First-principles data

With HSEsol, we obtain for the MgScAu$_2$ (10$\bar{1}$0) surface in P6$_3$/mmc, no. 194 (11.8 Å thick) a work function of 3.96 eV.
Calculations on As substituting for Se in a sheet of CoSe (1 in 18) with hybrid DFT (HSE06) (remark: doubtful: the cells may differ in a second way, such as a distortion that only some of them made, so their differences needn't come from the stated change) yield a work function of 4.64 eV.
With DFT (r2SCAN), we obtain for the (100) surface of V5Mo7 in C2/m (6.5 Å film) a work function of 4.74 eV.
With EV93, we obtain for the LaYAgZn (110) surface in P4mm, no. 99 (7.7 Å thick) a work function of 2.76 eV.